{"compound": "GeScSbSe₄", "system": "2D sheet, two layers, turned 180°, Se over Se", "method": "HSEsol", "remark": "doubtful: the step to a band edge, which was taken from another method's bands, may not hold here", "IP [eV]": 5.0}
{"compound": "WSe₂", "system": "2D sheet, two layers, turned 180°, Se over Se", "method": "HSE06@PBE", "IP [eV]": 5.3}
{"compound": "AsSbSe2Te", "system": "sheet, two layers, turned 180°, Se over Se", "method": "DFT-r2SCAN", "remark": "doubtful", "IP [eV]": 5.5}
{"compound": "MoTe₂", "system": "2D sheet, two layers, turned 180°, Te over a hollow", "method": "vdW-DF-cx", "IP [eV]": 5.0}
{"compound": "InS", "system": "2D sheet, two layers, turned 180°, S over a hollow", "method": "HSE06@PBE", "IP [eV]": 6.5}
{"compound": "WSeTe", "system": "sheet, two layers, turned 180°, Te over W", "method": "HSE06@PBE", "remark": "doubtful", "IP [eV]": 5.5}
{"compound": "GaS", "system": "2D sheet, two layers, parallel, S over S", "method": "HSE06@PBE", "IP [eV]": 6.6}
{"compound": "Sb₂Se₃", "system": "2D sheet, two layers, turned 180°, Se over a deeper Se", "method": "r2SCAN+D3(BJ)", "IP [eV]": 5.2}
{"compound": "Bi2SeTe2", "system": "sheet, two layers, turned 180°, Te over Te", "method": "DFT (LDA)", "remark": "doubtful", "IP [eV]": 5.7}
{"compound": "Tl₂O", "system": "2D sheet, two layers, turned 180°, Tl over a deeper Tl", "method": "DFT-PBEsol", "IP [eV]": 4.9}
{"compound": "PtS₂", "system": "2D sheet", "method": "r2SCAN+D3(BJ)+SOC", "IP [eV]": 6.6}
{"compound": "PbSe", "system": "2D sheet, two layers, turned 180°, Pb over a hollow", "method": "DFT (LDA)", "remark": "doubtful", "IP [eV]": 6.1}